With optB88-vdW//rev-vdW-DF2, we obtain for the reaction RhF₆* + H* → RhF₅* + HF* on Rh(111) precovered with 9.9 H per nm² (surface cell area 1.01 nm²) (remark: the same calculation in rev-vdW-DF2 missed its lab check on clean surfaces' barriers; the barrier may be too low, as DFT didn't follow the whole path; DFT didn't follow the whole path) a ΔE‡ from the separately adsorbed reactants of 0.84 eV.
Calculations on the reaction H₂O* + I* → HI* + OH* on Mo(321) precovered with 6.3 I per nm² (surface cell area 1.11 nm²) with optB88-vdW//rev-vdW-DF2 (remark: the same calculation in rev-vdW-DF2 missed its lab check on clean surfaces' barriers) yield a ΔE‡ from the separately adsorbed reactants of 1.49 eV and a transition-state destabilisation relative to the clean surface, both energies referenced to the gas (positive = less stable) of 1.72 eV.